DFT results

At the r2SCAN level, tetragonal KCs$_2$OI (space group P4/mmm) (remark: doubtful: the cell and its end members may not have kept one structure) shows an energy of mixing from K3OI and Cs3OI in the Pm-3m structure of 17.25 meV/atom.